First-principles data

r²SCAN+rVV10 predicts that the reaction [C4H10N]H* + HfCp(NMe2)3 → [C4H10N]Hf(C5H5)(NMe2)2* + HNMe2 (HfCp(NMe2)3 = (cyclopentadienyl)tris(dimethylamido)hafnium) at a full inhibitor layer of butylamine (bound by BuNH2 → C4H11N*; 1.7 per nm²), less one molecule per cell, on a-Si3N4 with 4.3 NH2/nm² and 4.3 NH/nm² (supercell area of 1.16 nm²) (remark: not checked against measurements; its edge-sharing tetrahedra may be unusually reactive; one patch of a glass that a learned potential made; the slab has a lower form) has a TS energy relative to separated reactants of -0.51 eV, an activation energy from the adsorbed state of 0.66 eV, an adsorbed-product state energy with respect to the isolated reactants of -0.82 eV and a reaction energy from the separated reactants to the separated products of -0.83 eV.
optB88-vdW//r²SCAN+rVV10 predicts that the reaction [C4H9S]* + HfCp2Cl2 → Cl* + [C4H9S]Hf(C5H5)2Cl (HfCp2Cl2 = dichlorobis(cyclopentadienyl)hafnium) at a full inhibitor layer of butanethiol (bound by BuSH + OH* → C4H9S* + H2O; 3.3 per nm²) on a-HfO2 with a surface OH coverage of 6.7 per nm² (supercell area of 1.19 nm²) (remark: not checked against measurements; an unconfirmed saddle; one patch of a glass that a learned potential made) has a TS energy relative to separated reactants of -0.09 eV and an activation energy from the adsorbed state of 0.94 eV.
r²SCAN on r²SCAN+rVV10 geometries predicts that the reaction Ga-O + H2 → Ga-H + H-O of one molecule with one Ga-O bond in a-InGaZnO4 (at one 2.13 Å bond picked for a low transition state, with the attacked Ga bonded to 5 O, and the leaving O to 2 Zn, 1 In and 1 Ga at angles of 93°, 121° and 129° to the bond) (remark: barely checked against measurements; a learned potential made the glass; probably about 0.2 eV too low, to judge by coupled cluster on molecules; the search is unsure in glasses with a metal; reducing the cations instead may be far more favourable) has a TS energy (relative to the isolated molecule and bare glass) of 1.14 eV and an activation energy relative to the molecule's lowest-energy state next to the bond of 0.50 eV.
r²SCAN on r²SCAN+rVV10 geometries predicts that the reaction Si-N + NH3 → Si-NH2 + H-N of one molecule with one Si-N bond in amorphous Si4O5N2 (mean over 3 typical bonds) (remark: barely checked against measurements; a learned potential made the glass; probably about 0.2 eV too low, to judge by coupled cluster on molecules; at some sites the attacked bond doesn't fully break; at some sites a higher saddle may lie on the way) has a TS energy (relative to the isolated molecule and bare glass) of 2.49 eV.
ωB97M-V//r²SCAN+rVV10 gives the reaction [C2H3O2]* + AlMe2(OiPr) → Me* + [C2H3O2]AlMe(OiPr)* (AlMe2(OiPr) = isopropoxodimethylaluminium) at a full inhibitor layer of acetic acid (bound by AcOH + OH* → C2H3O2* + H2O; 5.4 per nm²) on a-Al2O3 with a surface OH coverage of 7.2 per nm² (supercell area of 1.11 nm²) (remark: not checked against measurements; one patch of a glass that a learned potential made; the reference layer relaxed to a lower form; the slab has a lower form) a TS energy relative to separated reactants of 0.75 eV, an activation energy from the adsorbed state of 2.28 eV and an adsorbed-product state energy with respect to the isolated reactants of 0.13 eV.
r²SCAN+rVV10 predicts that the reaction HfCp(OMe)3 → C8H13HfO3* + H* (by C-H scission; HfCp(OMe)3 = (cyclopentadienyl)trimethoxohafnium) at a full inhibitor layer of aniline (bound by aniline → C6H6N* + ½ H2; 1.9 per nm²), less one molecule per cell, on bare Ru(0001) slab (supercell area of 1.57 nm²) (remark: not checked against measurements) has a TS energy relative to separated reactants of -1.69 eV, an activation energy from the adsorbed state of 0.25 eV, an increase in TS energy caused by the inhibitor, relative to the uninhibited surface, each at its best site of 0.79 eV and an adsorbed-product state energy with respect to the isolated reactants of -2.72 eV.
optB88-vdW//r²SCAN+rVV10 predicts that the reaction Hf(NEtMe)4 → Hf(NEtMe)3* + NEtMe* (Hf(NEtMe)4 = tetrakis(ethylmethylamido)hafnium) at a full inhibitor layer of trimethoxy(propyl)silane (bound by Si(nPr)(OMe)3 → SiC5H13O2* + CH2O* + ½ H2; 2.0 per nm²) on bare W(110) (1.48 nm² cell) (remark: not checked against measurements; from a constrained structure, not a true saddle; the inhibitors move aside, over an unknown barrier) has a TS energy relative to separated reactants of 2.94 eV, an activation energy from the adsorbed state of 4.21 eV and an increase in TS energy caused by the inhibitor, relative to the uninhibited surface, each at its best site of 5.63 eV.
optB88-vdW//r²SCAN+rVV10 predicts that the reaction O-H* + MoCl5 → O-MoCl4* + HCl at a full inhibitor layer of butylphosphonic acid (bound by BuPO3H2 + OH* → PC4H10O3* + H2O; 3.4 per nm²) on a-SiO2 with a surface OH coverage of 4.1 per nm² (supercell area of 1.45 nm²) (remark: not checked against measurements; a higher saddle may lie on the way; from a constrained structure, not a true saddle; one patch of a glass that a learned potential made; the slab has a lower form) has a TS energy relative to separated reactants of 2.16 eV, an activation energy from the adsorbed state of 3.13 eV and an increase in TS energy caused by the inhibitor, relative to the uninhibited surface, each at its best site of 2.78 eV.
r²SCAN+rVV10 gives the reaction Si-CH3 + HF → Si-F + CH4 of one molecule with one Si-CH3 bond in organosilicate glass (SiCOH) with one methyl group to each Si (modelled as Si22C22O33H66) (at one 1.84 Å bond picked as typical, with the attacked Si bonded to 3 O and 1 C, and the leaving C to 3 H and 1 Si at angles of 109°, 111° and 113° to the bond) (remark: barely checked against measurements; the glass is a bond-switching model; probably about 0.2 eV too low, to judge by coupled cluster on molecules) a TS energy (relative to the isolated molecule and bare glass) of 1.40 eV and an activation energy relative to the molecule's lowest-energy state next to the bond of 1.84 eV.
r²SCAN+rVV10 gives the reaction ZnEt2 → ZnEt* + Et* (ZnEt2 = diethylzinc) at a full inhibitor layer of (dimethylamino)trimethylsilane (bound by SiMe3(NMe2) → SiC5H14N* + ½ H2; 2.0 per nm²), less one molecule per cell, on bare Mo(110) (1.54 nm² cell) (remark: not checked against measurements; from a constrained structure, not a true saddle) a TS energy relative to separated reactants of -2.17 eV and an increase in TS energy caused by the inhibitor, relative to the uninhibited surface, each at its best site of -0.16 eV.
r²SCAN+rVV10 gives the reaction RuO4 → RuO3* + O* at a full inhibitor layer of 3-hexyne (bound by hexyne → C6H9* + ½ H2; 2.7 per nm²) on bare Cu(111) slab (supercell area of 1.48 nm²) (remark: not checked against measurements; the inhibitors move aside, over an unknown barrier) a TS energy relative to separated reactants of -2.97 eV, an activation energy from the adsorbed state of 0.51 eV, an increase in TS energy caused by the inhibitor, relative to the uninhibited surface, each at its best site of -0.16 eV and an adsorbed-product state energy with respect to the isolated reactants of -3.18 eV.
r²SCAN+rVV10 predicts that the reaction MoCp2H2 → MoH2(C5H5)* + C5H5* (MoCp2H2 = bis(cyclopentadienyl)dihydridomolybdenum) at a full inhibitor layer of acetylacetone (enol) (bound by Hacac → C5H7O2* + ½ H2; 3.4 per nm²) on bare TiN(100) (1.78 nm² cell) (remark: not checked against measurements; a structure isn't fully relaxed; from a constrained structure, not a true saddle) has a TS energy relative to separated reactants of 4.63 eV, an activation energy from the adsorbed state of 5.19 eV and an increase in TS energy caused by the inhibitor, relative to the uninhibited surface, each at its best site of 6.70 eV.
r²SCAN on r²SCAN+rVV10 geometries gives the reaction Zr-O + H2O → Zr-OH + H-O of one molecule with one Zr-O bond in amorphous ZrO2 (at one 2.02 Å bond picked as typical, with the attacked Zr bonded to 7 O, and the leaving O to 3 Zr at angles of 107° and 145° to the bond) (remark: barely checked against measurements; a learned potential made the glass; other bonds change too; probably about 0.2 eV too low, to judge by coupled cluster on molecules; the search is unsure in glasses with a metal; the attacked bond doesn't fully break) a TS energy (relative to the isolated molecule and bare glass) of 1.59 eV.
rev-vdW-DF2//r²SCAN+rVV10 predicts that the reaction O-H* + MoO2Cl2 → O-MoOCl2(OH)* at a full inhibitor layer of acetic acid (bound by AcOH + OH* → C2H3O2* + H2O; 3.9 per nm²), less one molecule per cell, on a-Ta2O5 with a surface OH coverage of 4.7 per nm² (supercell area of 1.27 nm²) (remark: not checked against measurements; from a constrained structure, not a true saddle; one patch of a glass that a learned potential made; the slab has a lower form) has a TS energy relative to separated reactants of 0.05 eV, an activation energy from the adsorbed state of 1.51 eV and an increase in TS energy caused by the inhibitor, relative to the uninhibited surface, each at its best site of 1.47 eV.
r²SCAN on r²SCAN+rVV10 geometries gives the reaction Si-CH3 + H2O → Si-OH + CH4 of one molecule with one Si-CH3 bond in organosilica glass (SiCOH) with Si:CH3 = 3:2 (model composition Si27C18O45H54) (attack at the Si of one SiO3C1 unit, 1.84 Å bond taken as typical, leaving C attached to 3 H and 1 Si at 109°, 110° and 113° to this bond) (remark: barely checked against measurements; the glass is a bond-switching model; probably about 0.2 eV too low, to judge by coupled cluster on molecules) a TS energy (relative to the isolated molecule and bare glass) of 1.88 eV and an activation energy relative to the molecule's lowest-energy state next to the bond of 2.12 eV.
rev-vdW-DF2//r²SCAN+rVV10 predicts that the reaction O-[C3H9Si]* + MoCl5 → O-MoCl4* + [C3H9Si]Cl at a full inhibitor layer of (dimethylamino)trimethylsilane (bound by SiMe3(NMe2) + H* → SiC3H9* + C2H7N; 3.4 per nm²), less one molecule per cell, on a-TiO2 with a surface OH coverage of 4.1 per nm² (supercell area of 1.46 nm²) (remark: not checked against measurements; from a constrained structure, not a true saddle; one patch of a glass that a learned potential made; the true top may be higher) has a TS energy relative to separated reactants of -0.55 eV and an activation energy from the adsorbed state of 0.19 eV.
r²SCAN on r²SCAN+rVV10 geometries predicts that the reaction Al-N + H2O → Al-OH + H-N of one molecule with one Al-N bond in amorphous Al3O3N (at one 1.82 Å bond picked as typical, with the attacked Al bonded to 2 O and 2 N, and the leaving N to 4 Al at angles of 106°, 115° and 127° to the bond) (remark: barely checked against measurements; a learned potential made the glass; other bonds change too; probably about 0.2 eV too low, to judge by coupled cluster on molecules; the search is unsure in glasses with a metal; the attacked bond doesn't fully break) has a TS energy (relative to the isolated molecule and bare glass) of 2.05 eV.
rev-vdW-DF2 on r²SCAN+rVV10 geometries predicts that the reaction Si-O + H2O → Si-OH + H-O of one molecule with one Si-O bond in a-CaMgSi2O6 (for one 1.7 Å Si–O bond chosen for its low-energy transition state, attacked Si coordinated by 5 O, leaving O by 2 Si, Si–O–Si angle 126°) (remark: barely checked against measurements; a learned potential made the glass; other bonds change too; probably about 0.2 eV too low, to judge by coupled cluster on molecules; the search is unsure in glasses with a metal) has a TS energy (relative to the isolated molecule and bare glass) of -0.12 eV.